Computed values

silver arsenide (Ag$_{3}$As) (space group P6$_{3}$cm), neutral As vacancy (VAs), periodic cell with 24 atoms / DFT-PBEsol / density of electronic states g(E) within roughly 0.4 eV on either side of the Fermi level 0.260 states/eV per atom
VMoN$_{2}$ (space group P-3m1), neutral vanadium vacancy ($\mathrm{Vac_{V}}$), periodic cell with 36 atoms / DFT-r2SCAN / density of electronic states g(E) within roughly 0.4 eV on either side of the Fermi level 0.428 states/eV per atom
Ti$_{3}$NiSi$_{4}$ (space group Pmc2$_{1}$) / DFT (LDA) / density of electronic states g(E) within roughly 0.4 eV on either side of the Fermi level 0.561 states/eV per atom
actinium dihydride (AcH$_{2}$) (space group Fm-3m) / DFT-PBEsol / density of electronic states g(E) within roughly 0.4 eV on either side of the Fermi level 0.290 states/eV per atom